Simulation summary

clean diamond(100) in the symmetric-dimer (2×1) structure, surface C atom (bonded to 3 C, and to O of the adsorbate; 0.1 Å above the adsorbate-free surface's top heavy atom) beside reacted acetylacetone (enol) (split into C5H7O2 (on C) and H (on C)), at a coverage of 0.99/nm²
functional: PBEsol ΔSCF on r²SCAN+rVV10 geometries
remark: other products may be lower
BE(C 1s) relative to E$_{vac}$ of the surface prior to adsorption (single-line experimental calibration): 291.88 eV
C 1s relative binding energy (substrate line set to zero): 0.82 eV

low-cristobalite SiO$_{2}$ (101) facet terminated by single silanols at 4.9/nm², C atom (in C8H23N4Ta; bonded to 3 H and N; one of 7 alike) of the adsorbed product of the step O-Ta(NMe2)4* + H → O-Ta(NMe2)3(NMeCH2)* + H2 (earlier: Ta(NMe2)5 binds at O-H and loses NMe2 as HNMe2), at a coverage of 0.61/nm²
functional: r²SCAN ΔSCF on r²SCAN+rVV10 geometries
remark: its lab check passed, but had no case like this; the product may have lower forms
BE(C 1s) relative to E$_{vac}$ of the surface prior to adsorption (single-line experimental calibration): 290.97 eV